Computed values

1. Hf3Si2 (P4/mbm), (100) surface, 17.4 Å film: r²SCAN+SOC (remark: doubtful: it includes the strain energy of another functional's geometry) surface formation energy 2.49 J m-2
2. Rh$_5$Pd (101) (#123), film 10.4 angstroms in thickness: r²SCAN surface formation energy 2.37 J m-2
3. Ti$_2$NbAl$_5$ (100) (#139), film 5.9 angstroms in thickness: r²SCAN surface formation energy 1.85 J m-2
4. gamma-TeO2 (P212121), (100) surface, 6.4 Å film: SG4 (remark: doubtful: it includes the strain energy of another functional's geometry) surface formation energy 0.41 J m-2
5. Fe$_2$Co$_2$Ni (110) (#107), film 3.5 angstroms in thickness: EAM (force field) surface formation energy 1.87 J m-2
6. KTlCdSnTe$_4$ (010) (#23), film 12.6 angstroms in thickness: HISS (remark: doubtful: it includes the strain energy of another functional's geometry) surface formation energy 0.15 J m-2
7. LaPtAlSi$_2$ (100) (#107), film 6.5 angstroms in thickness: HSE06 (remark: doubtful: it includes the strain energy of another functional's geometry) surface formation energy 1.14 J m-2
8. PtNi$_2$ (010) (#12), film 3.7 angstroms in thickness: MEAM (force field) surface formation energy 2.00 J m-2
9. MgHgZnTe3 (Cm), (010) surface, 6.7 Å film: r²SCAN+D4 surface formation energy 0.37 J m-2
10. MgLaAgIn (110) (#216), film 10.3 angstroms in thickness: optB86b-vdW (remark: doubtful: it includes the strain energy of another functional's geometry) surface formation energy 0.98 J m-2
11. Pb4O2SBr2 (C2/m), (010) surface, 8.1 Å film: r²SCAN+rVV10 surface formation energy 0.49 J m-2
12. Sc$_3$S$_2$ (0001) (#167), film 5.8 angstroms in thickness: HSE06 (remark: doubtful: it includes the strain energy of another functional's geometry) surface formation energy 1.18 J m-2